Calculated properties

Within r2SCAN, interstitial oxygen close to the interface of o-Hf$_{0.5}$Zr$_{0.5}$O$_2$(100) with amorphous SiO$_2$ (0.2 Å into the orthorhombic Hf0.5Zr0.5O2 from interface 1, bonded to 1 Hf + 2 Zr at charge +1, bonded to 1 Hf + 2 Zr at charge -2) (remark: one site in one model; the defect moves or rebonds away from this site; the same calculation in HSE06 missed its lab check) is found to have a transition level above valence band of orthorhombic Hf0.5Zr0.5O2 (+1/0) of 0.97 eV and a transition level above valence band of orthorhombic Hf0.5Zr0.5O2 (0/-2) of 1.14 eV.
interstitial hydrogen close to the interface of o-Hf$_{0.5}$Zr$_{0.5}$O$_2$(100) with amorphous Al$_2$O$_3$ (at a depth of 0.2 Å inside orthorhombic Hf$_{0.5}$Zr$_{0.5}$O$_2$ measured from interface 2, with 1 O bond(s) in the +1 charge state and 1 Al bond(s) in the -1 charge state) was studied in TASK (remark: one site in one model; its depth differs with its charge; the same calculation in HSE06 missed its lab check), where its transition level above valence band of orthorhombic Hf0.5Zr0.5O2 (+1/-1) equals 3.11 eV.